Simulation summary

1. ReSi on Si(111), with segregated La: r2SCAN with HSE06 band edges (remark: this method failed its lab check) electron barrier 0.35 eV, hole barrier 0.77 eV
2. a-B2Ba2O5 on a 4H-SiC substrate: r2SCAN with hybrid band edges (remark: a learned potential made the glass; this method failed a lab check: barrier for electrons) electron barrier 0.384 eV